| compound | space group | system | method | remark | result | lab value |
|---|---|---|---|---|---|---|
| orthorhombic ordered LaTa<sub>0.5</sub>Nb<sub>1.5</sub>Rh<sub>2</sub> | #21 | - | SG4 | - | DOS within ~0.2 eV of E<sub>F</sub> 0.646 states/eV per atom | - |
| orthorhombic Ge2 Pb3 Si1 | #44 | - | HSE06 | - | DOS within ~0.2 eV of E<sub>F</sub> 0.089 states/eV per atom | - |
| trigonal Al1 As1 Ga2 P2 | #164 | at p = 4.5 GPa | optPBE-vdW | - | DOS within ~0.2 eV of E<sub>F</sub> 0.428 states/eV per atom | - |
| tetragonal Cu2 Ti3 | #139 | at p = 4 GPa | HSEsol | - | DOS within ~0.2 eV of E<sub>F</sub> 0.725 states/eV per atom | - |
| tetragonal Be1 Cu2 Pb1 Te4 | #82 | - | r²SCAN | - | DOS within ~0.2 eV of E<sub>F</sub> 0.253 states/eV per atom | - |
| Mo3S5Se | Cm | - | r2SCAN+rVV10 | - | DOS within ~0.2 eV of E<sub>F</sub> 0.413 states/eV per atom | - |
| hexagonal Al1 Cu1 Hf1 Ni1 | #186 | - | WC | - | DOS within ~0.2 eV of E<sub>F</sub> 0.566 states/eV per atom | - |
| orthorhombic Ga4 Pt2 Sc1 Sr1 | #38 | - | WC | - | DOS within ~0.2 eV of E<sub>F</sub> 0.516 states/eV per atom | - |
| hexagonal Al3 Au1 Rh2 Zr3 | #189 | - | HSE06 | doubtful: the average over energy may be far from the value at the Fermi level itself, and can even change the other way | DOS within ~0.2 eV of E<sub>F</sub> 0.192 states/eV per atom | - |
| orthorhombic Ga4 N1 Sb3 | #25 | - | OFR2 | - | DOS within ~0.2 eV of E<sub>F</sub> 0.099 states/eV per atom | - |
| rocksalt TiN | - | +1% (001) biaxial strain | optPBE-vdW | - | DOS within ~0.2 eV of E<sub>F</sub> 0.449 states/eV per atom; Fermi-surface average of v<sub>F</sub> 6.639 10⁵ m/s; direction-averaged Drude plasma frequency 7.391 eV; in-plane Drude plasma frequency 7.343 eV; Drude plasma energy ħω_p along the c axis 7.487 eV; direction-averaged ρλ 6.195 10⁻¹⁶ Ω m² | unstrained TiN (Fm-3m): plasma energy = 7 eV |
| antiperovskite Lu<sub>3</sub>AlC | - | - | MS2 | - | DOS within ~0.2 eV of E<sub>F</sub> 0.147 states/eV per atom | - |
| monoclinic ordered CaHf<sub>0.5</sub>Zr<sub>0.5</sub>Sb<sub>2</sub> | #10 | - | HISS | - | DOS within ~0.2 eV of E<sub>F</sub> 0.117 states/eV per atom | - |
| TiVNi | I4mm | - | vdW-DF3-opt2 | - | DOS within ~0.2 eV of E<sub>F</sub> 1.101 states/eV per atom; Fermi-surface average of v<sub>F</sub> 2.320 10⁵ m/s | - |
| rhombohedral Au3 Bi1 In1 Sn1 | #146 | sheared by +3.6% between the [11-20] and [1-100] axes | r2SCAN+SOC | - | DOS within ~0.2 eV of E<sub>F</sub> 0.364 states/eV per atom | - |
| ZrTe2 | P63mc | on the lattice of TiTe2 | r2SCAN+D3(BJ) | - | DOS within ~0.2 eV of E<sub>F</sub> 0.337 states/eV per atom | - |
| ZrGa2-type TiAl<sub>2</sub> | - | - | LDA | - | DOS within ~0.2 eV of E<sub>F</sub> 0.425 states/eV per atom | - |
| tetragonal Au2 Cu1 In2 Sn1 | #115 | - | HSE06 | - | DOS within ~0.2 eV of E<sub>F</sub> 0.336 states/eV per atom | - |
| tetragonal Cr1 Ni4 | #87 | - | LDA | - | DOS within ~0.2 eV of E<sub>F</sub> 1.205 states/eV per atom | - |
| hexagonal Al1 C1 Nb1 Zr1 | #186 | - | SCAN+rVV10 | - | DOS within ~0.2 eV of E<sub>F</sub> 0.329 states/eV per atom | - |
| orthorhombic Nb1 Si1 | #63 | - | PBEsol | - | DOS within ~0.2 eV of E<sub>F</sub> 0.555 states/eV per atom; Fermi-surface average of v<sub>F</sub> 5.064 10⁵ m/s; Voigt–Reuss–Hill shear modulus 103.2 GPa; Young's modulus E in the Hill approximation 263.9 GPa; ν<sub>VRH</sub> 0.278; isotropic aggregate V<sub>P</sub> 7.105 km/s | - |
| tetragonal Cu3 Ga2 Zn1 | #123 | - | r²SCAN | - | DOS within ~0.2 eV of E<sub>F</sub> 0.212 states/eV per atom; direction-averaged Drude plasma frequency 7.887 eV; in-plane Drude plasma frequency 8.251 eV; Drude plasma energy ħω_p along the c axis 7.104 eV; direction-averaged ρλ 10.29 10⁻¹⁶ Ω m²; product of resistivity and electron mean free path in the ab plane 9.325 10⁻¹⁶ Ω m² | - |
| Ir3Ni3Ge2Si | P-62m | - | SG4 | - | DOS within ~0.2 eV of E<sub>F</sub> 0.561 states/eV per atom | - |
| tetragonal Ga1 Ni2 Pt1 | #123 | - | HSEsol | - | DOS within ~0.2 eV of E<sub>F</sub> 0.244 states/eV per atom; spin polarisation near the Fermi level -23.90 %; maximum local spin moment 0.691 μB | - |
| tetragonal Au2 Bi1 In2 Sb1 | #115 | +3% (001) biaxial strain | WC | - | DOS within ~0.2 eV of E<sub>F</sub> 0.383 states/eV per atom | - |
| orthorhombic Ga5 Zr3 | #47 | using the Ti<sub>3</sub>Ga<sub>5</sub> cell parameters | BLYP | - | DOS within ~0.2 eV of E<sub>F</sub> 0.440 states/eV per atom | - |
| Tl3H2F | I4/mmm | on the lattice of K3H2F | MVS | - | DOS within ~0.2 eV of E<sub>F</sub> 0.113 states/eV per atom | - |
| rhombohedral In1 O2 Ta1 | #166 | - | HSE06 | - | DOS within ~0.2 eV of E<sub>F</sub> 0.366 states/eV per atom; Fermi-surface average of v<sub>F</sub> 6.856 10⁵ m/s | - |
| trigonal Nb1 V1 W1 | #164 | sheared by +3.6% between the [0001] and [1-100] axes | PBEsol | - | DOS within ~0.2 eV of E<sub>F</sub> 1.064 states/eV per atom; strain energy E<sub>s</sub> 3.627 meV atom⁻¹; shearing stress (τ) 2.356 GPa | - |
| cubic Co2 Hf1 Sc1 | #225 | - | HSE06 | - | DOS within ~0.2 eV of E<sub>F</sub> 0.346 states/eV per atom; spin polarisation near the Fermi level 46.05 %; maximum local spin moment 1.506 μB | - |
| orthorhombic C1 V2 Zr1 | #63 | - | HISS+SOC | - | DOS within ~0.2 eV of E<sub>F</sub> 0.474 states/eV per atom | - |
| tetragonal Cu1 Ga1 Mg2 Sr1 | #107 | using the SrMg<sub>2</sub>AuGa cell parameters | MS2 | - | DOS within ~0.2 eV of E<sub>F</sub> 0.651 states/eV per atom | - |